Calculated properties

Within r²SCAN+rVV10, the reaction IMe → C5H8N2* (in which its C bonds to the surface's N; IMe = 1,3-dimethylimidazol-2-ylidene) on clean (100)-oriented TiN surface (in-plane cell area 1.16 nm²) (remark: this method missed its lab check on barriers) is found to have an activation energy from the adsorbed state of 0.86 eV and a transition-state energy referenced to the reactants at infinite separation of -0.72 eV.

The reaction Si-H + NH3 → Si-NH2 + H2 of one molecule with one Si-H bond in a-SiCN:H with 39 at.% H (modeled as Si36N22C28H54) (mean value for 3 representative bonds) was studied in PBE0-D3(BJ) on r²SCAN+rVV10 geometries (remark: barely checked against measurements; the glass is a bond-switching model; probably about 0.2 eV too low, to judge by coupled cluster on molecules), where its Ea (from the molecule's lowest state next to the bond) equals 1.96 eV.